First-principles data

With HSE06@PBE, we obtain for α-NaAlO₂ [R-3m] a calculated band-gap energy of 6.46 eV. With PBE+D3(BJ), we obtain for Al1 Cl1 O1 [Pmmn] (uniaxial [100] strain of +1%) (remark: without LO-TO splitting) a maximum zone-center phonon frequency (no LO-TO splitting) of 798 cm^-1.